{"formula": "rhombohedral K4CdP2", "sg": "R-3m", "xc": "r²SCAN+rVV10", "density [g/cm³]": 2.22, "energy above competing phases [meV/atom]": -46, "cohesive energy [eV/atom]": 2.19}
{"formula": "rhombohedral Ba2PbWO6", "sg": "R-3", "xc": "r2SCAN", "density [g/cm³]": 7.83, "energy above competing phases [meV/atom]": 63, "cohesive energy [eV/atom]": 5.74}
{"formula": "monoclinic Sr2(BH4)I3", "sg": "Pm", "xc": "r2SCAN", "density [g/cm³]": 3.58, "cohesive energy [eV/atom]": 3.40}
{"formula": "trigonal Lu2AsBr2", "sg": "P-3m1", "xc": "rev-vdW-DF2", "density [g/cm³]": 7.37, "energy above competing phases [meV/atom]": -46, "states at Fermi level [per eV per atom]": 0.25}
{"formula": "rhombohedral Bi2In2Se3", "sg": "R-3m", "xc": "r²SCAN+rVV10", "density [g/cm³]": 7.48, "energy above competing phases [meV/atom]": 21, "cohesive energy [eV/atom]": 3.10, "states at Fermi level [per eV per atom]": 0.20}
{"formula": "orthorhombic PbZrS3", "sg": "Pnma", "xc": "r²SCAN+rVV10", "density [g/cm³]": 5.65, "energy above competing phases [meV/atom]": 33, "cohesive energy [eV/atom]": 4.99}
{"formula": "tetragonal RbCd2As2H", "sg": "I4mm", "xc": "r2SCAN", "density [g/cm³]": 5.08}
{"formula": "orthorhombic YbIn2Te4", "sg": "Cccm", "xc": "r²SCAN+rVV10", "density [g/cm³]": 6.53, "cohesive energy [eV/atom]": 3.29, "states at Fermi level [per eV per atom]": 0.54, "experiment": "YbIn2Te4 (hexagonal): density = 6.6 g/cm³ (directly measured density)"}
{"formula": "cubic LaPdH3", "sg": "Pm-3m", "xc": "r2SCAN", "density [g/cm³]": 7.28, "energy above competing phases [meV/atom]": 66, "cohesive energy [eV/atom]": 3.57, "states at Fermi level [per eV per atom]": 0.28}
{"formula": "Ni4FeO5", "sg": "I4/m", "xc": "r²SCAN+U", "density [g/cm³]": 6.58, "energy above competing phases [meV/atom]": 33}
{"formula": "Ta3Ge", "sg": "I-4", "xc": "r2SCAN", "density [g/cm³]": 14.79, "energy above competing phases [meV/atom]": 19, "cohesive energy [eV/atom]": 7.25, "states at Fermi level [per eV per atom]": 0.61, "experiment": "density = 14.83 g/cm³ (Fe3P type, X-ray density, X-ray powder diffraction)"}
{"formula": "trigonal LiYMo3O8", "sg": "P3m1", "xc": "r²SCAN+U", "density [g/cm³]": 5.66, "energy above competing phases [meV/atom]": 80, "experiment": "density = 5.72 g/cm³ (powder)"}
{"formula": "Li13Mg8Cu15Sb4", "sg": "P-3m1", "xc": "r2SCAN", "density [g/cm³]": 4.45, "energy above competing phases [meV/atom]": 34, "cohesive energy [eV/atom]": 2.90, "states at Fermi level [per eV per atom]": 0.24}
{"formula": "orthorhombic NaBe2As2", "sg": "Pnma", "xc": "r²SCAN+rVV10", "density [g/cm³]": 3.83, "energy above competing phases [meV/atom]": 92, "cohesive energy [eV/atom]": 3.32, "states at Fermi level [per eV per atom]": 0.27}
{"formula": "trigonal Ni3Bi5S2", "sg": "P-3m1", "xc": "r2SCAN", "density [g/cm³]": 9.56, "energy above competing phases [meV/atom]": 140, "cohesive energy [eV/atom]": 3.21, "states at Fermi level [per eV per atom]": 0.48}
{"formula": "monoclinic Hg3Ga2Te5Br2", "sg": "C2", "xc": "r²SCAN+rVV10", "density [g/cm³]": 6.43, "energy above competing phases [meV/atom]": 21, "cohesive energy [eV/atom]": 2.38}
{"formula": "rhombohedral Y2GeI2", "sg": "R-3m", "xc": "r²SCAN+rVV10", "density [g/cm³]": 5.16, "energy above competing phases [meV/atom]": -57, "cohesive energy [eV/atom]": 4.58}
{"formula": "tetragonal Ca2Ir", "sg": "I4/mcm", "xc": "r²SCAN+rVV10", "density [g/cm³]": 6.08, "energy above competing phases [meV/atom]": 55, "cohesive energy [eV/atom]": 4.29, "states at Fermi level [per eV per atom]": 0.53}
{"formula": "triclinic Bi4AlB11S24", "sg": "P1", "xc": "r²SCAN+rVV10", "density [g/cm³]": 3.33, "energy above competing phases [meV/atom]": 47, "cohesive energy [eV/atom]": 4.40}
{"formula": "SbOBr", "sg": "C2/m", "xc": "r²SCAN+D4", "density [g/cm³]": 5.00, "energy above competing phases [meV/atom]": 8}
{"formula": "tetragonal Ho2RuGa", "sg": "P4/mmm", "xc": "r2SCAN", "density [g/cm³]": 10.02, "energy above competing phases [meV/atom]": 18, "states at Fermi level [per eV per atom]": 0.40}
{"formula": "trigonal Sb2Te", "sg": "P-3m1", "xc": "r²SCAN+rVV10", "density [g/cm³]": 6.84, "cohesive energy [eV/atom]": 2.67, "states at Fermi level [per eV per atom]": 0.583}
{"formula": "rhombohedral Ba2Cu2Ga", "sg": "R-3m", "xc": "r2SCAN", "density [g/cm³]": 5.04, "cohesive energy [eV/atom]": 3.14}
{"formula": "cubic Cs2PaCl6", "sg": "Fm-3m", "xc": "r²SCAN+rVV10", "density [g/cm³]": 4.01, "energy above competing phases [meV/atom]": 11, "cohesive energy [eV/atom]": 4.23}